Crystal  Space group  Method  Mixing enthalpy with respect to R-3m KHCl$_2$ and R-3m NaHCl$_2$ [meV atom⁻¹]
monoclinic K$_2$NaH$_3$Cl$_6$  C2/m  DFT-PBEsol  2.667